First-principles data

Within AM05, Cd1 Hf2 Mg1 Pt3 in Pm, no. 6 (remark: doubtful: it includes the strain energy of another functional's geometry) is found to have an energy of formation of -0.8 eV per atom.